With HSE06 ΔSCF on r²SCAN+rVV10 geometries, we obtain for a surface Hf atom (bonded to 6 O, and to N of the adsorbate; 1.9 Å below the adsorbate-free surface's top heavy atom) beside intact adsorbed Hf(NEtMe)4 on hydroxylated monoclinic HfO2(-111), with 2.3 terminal OH, 2.3 bridging OH and 2.3 H2O per nm² (coverage 0.76 per nm²) (remark: its lab check passed, but had no case like this; its calibration, in a metal, may not carry over; at best metastable, as a reacted form is lower; a bond of the surface opens; less sure for a transition metal in a compound) a core-level Hf 4f7/2 binding energy (from the vacuum level of the adsorbate-free surface, calibrated to one measured line) of 20.98 eV.